Simulation summary

## Bi3SbTe6 (space group R-3m), Si on Te's site, an ordered alloy, on the 6c site with 3 Bi neighbours at a mean 3.07 Å, in the growth that favours it most, with chemical potentials relative to the elements of -0.1 eV for Si and -0.22 eV for Te
r2SCAN+rVV10 with HSE06 band edges results
remark: not checked against measurements
formation energy with Fermi level at valence band top (charge -2): 2.85 eV
formation energy with Fermi level in mid gap: 2.15 eV

## wurtzite beryllia (space group P6_3mc), W incorporated on the Be sublattice (W(Be)), under the most favourable growth conditions for the dopant, Δμ_W = 0 eV and Δμ_Be = -2.8 eV relative to the elemental phases
r2SCAN with HSE06 band edges results
remark: an unsure finite-size correction; not checked against measurements
formation energy with Fermi level at valence band top (charge +4): -5.13 eV
formation energy with Fermi level at valence band top (charge +3): -3.88 eV
formation energy with Fermi level at valence band top (charge +2): -1.70 eV
formation energy with Fermi level at valence band top (charge -3): 32.15 eV
formation energy with Fermi level at valence band top (charge -4): 40.99 eV

## inverse spinel zinc orthostannate (space group P4_122), Mo at an interstitial site (Mo(i)), best-case growth conditions for incorporation, μ_Mo = -0.86 eV with the elemental standard state as zero
r2SCAN with HSE06 band edges results
remark: a lower state may be missing; an unsure finite-size correction; not checked against measurements
formation energy with Fermi level at valence band top (charge +6): -8.72 eV
formation energy with Fermi level at valence band top (charge +5): -7.74 eV

## Al7BN8 (space group Cm), Fe at an interstitial site (Fe(i)), chemically ordered alloy, growth conditions giving the lowest formation energy, Δμ(Fe) = 0 eV with respect to elemental Fe
r2SCAN with HSE06 band edges results
remark: a lower state may be missing; an unsure finite-size correction; not checked against measurements
formation energy with Fermi level at valence band top (charge +3): -1.72 eV

## stibnite antimony(III) sulfide, Bi incorporated on the S sublattice (Bi(S)), at the 4c position, 3 × Sb at ⟨d⟩ = 2.75 Å, under the growth limit most favourable to the dopant (Δμ_Bi = -0.34 eV, Δμ_S = -0.53 eV, zero = pure element)
r2SCAN+rVV10 with HSE06 band edges results
remark: not checked against measurements
formation energy with Fermi level at valence band top (charge +6): -1.74 eV
formation energy with Fermi level at valence band top (charge +5): -1.85 eV
formation energy with Fermi level at valence band top (charge +4): -1.11 eV
formation energy with Fermi level at valence band top (charge +3): -0.88 eV
formation energy with Fermi level at valence band top (charge +2): 0.17 eV
formation energy with Fermi level at valence band top (charge -1): 2.60 eV

## rhombohedral perovskite lanthanum aluminum oxide, Si at an interstitial site (Si(i)), best-case growth conditions for incorporation, μ_Si = 0 eV with the elemental standard state as zero
r2SCAN with HSE06 band edges results
remark: a lower state may be missing; not checked against measurements
formation energy with Fermi level at valence band top (charge +3): -2.49 eV
formation energy with Fermi level at valence band top (charge +2): 0.86 eV
formation energy with Fermi level at valence band top (charge +1): 4.99 eV
formation energy with Fermi level at valence band top (charge 0): 9.48 eV

## α-arsenic(III) telluride, Si at an interstitial site (Si(i)), atoms exchanged with reservoirs of the pure elements
HSE results
remark: a lower state may be missing; not checked against measurements
formation energy with Fermi level at valence band top (charge +4): -0.22 eV

## ordered Mg0.25Zn0.75Se (space group P-43m), C incorporated on the Mg sublattice (C(Mg)), chemically ordered alloy, growth conditions giving the lowest formation energy, Δμ(C) = 0 eV, Δμ(Mg) = -2.91 eV with respect to elemental C and Mg
r2SCAN with HSE06 band edges results
remark: an unsure finite-size correction; not checked against measurements
formation energy with Fermi level at valence band top (charge -3): 11.99 eV

## ordered Mg0.5Zn0.5O (space group Pmc2_1), Br incorporated on the O sublattice (Br(O)), ordered alloy structure, 2a position with a local environment of 2 Mg and 2 Zn at distances averaging 1.98 Å, growth conditions minimizing the defect formation energy, μ − μ(element) = -1.57 eV for Br and -3.28 eV for O
r2SCAN with HSE06 band edges + a hydrogenic model with r2SCAN's band mass results
remark: the host itself is unstable; the chemical potentials are unsure; not converged with the cell's size; not checked against measurements
formation energy with Fermi level at valence band top (charge 0): 2.33 eV

## Ga7AlAs8 (space group F-43m), interstitial Pd, an ordered alloy, in the growth that favours it most, with chemical potentials relative to the elements of -0.75 eV for Pd
r2SCAN with HSE06 band edges results
remark: a lower state may be missing; not checked against measurements
formation energy with Fermi level at valence band top (charge +2): 2.06 eV
formation energy with Fermi level at valence band top (charge 0): 1.95 eV
formation energy with Fermi level in mid gap: 1.95 eV

## zinc-blende ZnSe (space group F-43m), K on Zn's site, in the growth that favours it most, with chemical potentials relative to the elements of -2.18 eV for K and -1.56 eV for Zn
r2SCAN with HSE06 band edges results
remark: not converged with the cell's size; not checked against measurements
formation energy with Fermi level at valence band top (charge +1): 2.18 eV
formation energy with Fermi level at valence band top (charge -1): 3.21 eV
formation energy with Fermi level in mid gap: 1.99 eV

## ordered Mg0.5Zn0.5Se (space group P-4m2), Zr incorporated on the Mg sublattice (Zr(Mg)), chemically ordered alloy, growth conditions giving the lowest formation energy, Δμ(Zr) = -1.59 eV, Δμ(Mg) = -1.32 eV with respect to elemental Zr and Mg
r2SCAN+rVV10 with HSE06 band edges results
remark: not checked against measurements
formation energy with Fermi level at valence band top (charge +2): -1.72 eV
formation energy with Fermi level at valence band top (charge +1): -0.12 eV
formation energy with Fermi level at valence band top (charge 0): 2.46 eV
formation energy with Fermi level at valence band top (charge -1): 5.68 eV
formation energy with Fermi level at valence band top (charge -2): 8.96 eV
formation energy with Fermi level in mid gap: 1.22 eV